DFT results

[DFT (r2SCAN)] intermetallic Ir2WAl (No. 123): ε″ (interband, 3 eV) = 20, ε″ (interband, 5 eV) = 13